{"compound": "4H-silicon carbide", "system": "substitutional oxygen on the carbon site paired with substitutional oxygen on the carbon site (O_C–O_C), 4H polytype, charge +1, spin 1/2, on the hexagonal site of C and the hexagonal site of C, about C1 symmetry, nucleus: C with 4 Si at 1.87 to 1.89 Å, 1.87 Å from the atom with the most spin", "method": "HSE", "remark": "this charge is never the stable one", "principal ¹³C hyperfine value (smallest in size) [MHz]": 30.0, "principal ¹³C hyperfine value (middle in size) [MHz]": 30.6, "principal ¹³C hyperfine value (largest in size) [MHz]": 47.2, "core-polarization part of the isotropic ¹³C hyperfine coupling [MHz]": -4.61}